r2SCAN+rVV10 predicts that polar orthorhombic (Pca21) HfO2 with Ca on 3.12% of the cation sites and Mo on 3.12% of the cation sites (stress-free, one quasi-random Hf30CaMoO64 cell) has a mean net Bader charge of Ca of 1.58 e, a mean net Bader charge of Hf of 2.73 e, a mean net Bader charge of Mo of 2.85 e and a mean net Bader charge of O of -1.35 e.
r2SCAN+rVV10 gives Ca-doped antipolar orthorhombic Pbca Hf0.5Zr0.5O2 with 6.25% Ca on the cation sites and 3.12% charge-compensating O vacancies on the O sites (clamped to the polar phase's (001) plane at +2% biaxial strain, in its own lowest orientation, one quasi-random Hf15Zr15Ca2O62 cell) a mean net Bader charge of Ca of 1.59 e, a mean net Bader charge of Hf of 2.72 e, a mean net Bader charge of Zr of 2.68 e and a mean net Bader charge of O of -1.36 e.